Crystal	System	Method	Zr–N interatomic distance for the new bond in the product structure [Å]
β-phase Si3N4(0001) at coverages of 6.0 NH2 nm⁻² and 6.0 NH nm⁻²	reaction N-Zr(C5H5)(NMe2)2* + N2H4 → N-Zr(C5H5)(NMe2)(NHNH2)* + HNMe2 (co-reactant's ligand exchange; following N-H* + ZrCp(NMe2)3 → N-Zr(C5H5)(NMe2)2* + HNMe2; the grafted Zr is bonded to one NH of the surface), cell area 1.50 nm²	r²SCAN+rVV10	2.07